| compound | symmetry | system | theory | remark | result |
|---|---|---|---|---|---|
| MnNi₂Zn intermetallic | P4/mmm, No. 123 | Mn-site Mo, sublattice concentration 1/8 | r²SCAN | doubtful: it relaxed to a cell whose proportions differ from the given one's by over 8% | N(E) within ~0.4 eV of E_F 0.402 states/eV per atom; spin polarisation in the vicinity of the Fermi level -5.68 %; net spin magnetisation per cell 36.99 Bohr magnetons; maximum spin magnetic moment on a single atom 3.807 Bohr magnetons |
| Y₂RuCoSi₂ (yttrium ruthenium cobalt silicide) | P4̄m2, No. 115 | neutral interstitial H, 24-site supercell | HISS | - | N(E) within ~0.4 eV of E_F 0.336 states/eV per atom |
| TaNbW₂ intermetallic | F4̄3m, No. 216 | Ta-site Zr, with 25% zirconium | r²SCAN | - | N(E) within ~0.4 eV of E_F 0.793 states/eV per atom |
| V₃Pd₅ intermetallic | Cmmm, No. 65 | vanadium-site Nb (next to 8 Pd and 4 V), sublattice concentration 1/12 | r²SCAN+D3(BJ)-ATM | - | N(E) within ~0.4 eV of E_F 1.019 states/eV per atom |
| Sc₂InS₄ (scandium indium sulfide) | I4₁/amd, No. 141 | neutral missing S atom, 28-site supercell | r²SCAN | - | N(E) within ~0.4 eV of E_F 0.296 states/eV per atom |
| SrLa2InN | P2/m | Al substituting for In, 1 in 6 | HSE06 | - | N(E) within ~0.4 eV of E_F 0.386 states/eV per atom |
| Hf₃S₃Se₂Te | P3m1, No. 156 | neutral S-on-Te antisite, 36-site supercell | mBEEF | - | N(E) within ~0.4 eV of E_F 0.119 states/eV per atom |
| CrTi₄CN₄ | C2/m, No. 12 | neutral missing Ti atom (next to 1 C and 5 N), 30-site supercell | PBEsol | not the ground state; doubtful: the average over energy may be far from the value at the Fermi level itself, and can even change the other way | N(E) within ~0.4 eV of E_F 0.284 states/eV per atom |
| TiNb₂WC₂ (titanium niobium tungsten carbide) | Pm, No. 6 | neutral missing W atom (site 2 of 2), 24-site supercell | BEEF-vdW | - | N(E) within ~0.4 eV of E_F 0.642 states/eV per atom |
| SrAg₆Sn₂ intermetallic | P4/mmm, No. 123 | Ag-site Pb (14-fold site), sublattice concentration 1/24 | PBEsol | - | N(E) within ~0.4 eV of E_F 0.304 states/eV per atom |
| ZrNbN2 | P63mc | Hf substituting for Zr, 25% Hf | LDA | - | N(E) within ~0.4 eV of E_F 0.364 states/eV per atom |
| La2AgCu3Al4 | P-4m2 | neutral Cu-on-Al antisite (site 3 of 3), 30-atom cell | HSE06 | - | N(E) within ~0.4 eV of E_F 0.506 states/eV per atom |